First-principles data

Calculations on trigonal Sn₃S₂Se [P3̄m1, trigonal] with RPBE+SOC yield a computed bandgap of 0.18 eV. With DFT (PBE), we obtain for Ga2AlAsSb2 [Imm2] (remark: without LO-TO splitting) a highest-frequency Γ mode without LO–TO splitting of 329 1/cm. With r2SCAN meta-GGA, we obtain for orthorhombic GaInSe₂ [I222, orthorhombic] (biaxial ε_∥ = +1.5%, (001) plane) a strain-induced change in total energy of 2.193 meV/atom and an average in-plane normal stress (+ tensile, − compressive) of 0.949 GPa. Calculations on orthorhombic AlInCdO₄ [Imma, orthorhombic] with PBE+D3(BJ) yield a computed minimum direct band gap of 1.393 eV. Calculations on tetragonal NaTlI₂ [P4/mmm, tetragonal] with DFT (PBEsol) (remark: doubtful: the cell is unstable against strain in DFT) yield a stiffness matrix element C11 of 44.15 GPa, a stiffness matrix element C12 of 7.65 GPa, a stiffness matrix element C13 of 9.19 GPa, a stiffness matrix element C33 of 46.73 GPa and a stiffness matrix element C44 of -13.12 GPa. Calculations on W2PtSe2Te4 [P3m1] with DFT (PBEsol) (remark: doubtful: it includes the strain energy of another functional's geometry) yield a formation energy per atom of -0.05 eV per atom. Calculations on SrAl2SnO6 [R32] with HSEsol yield a computed minimum direct band gap of 1.932 eV. With DFT (PBE), we obtain for orthorhombic GaInP₂ [Pmc2₁, orthorhombic] (ordered Pm structure with 67% unlike-atom pairs) an energy per atom referenced to the P3m1 atomic arrangement of -20.04 meV/atom.